DFT results

r2SCAN predicts that ordered Hg0.5Cd0.5S in R3m, rhombohedral (in the HgZnS2 lattice) has a hole mass (harmonic mean over directions) of 0.219 m_e.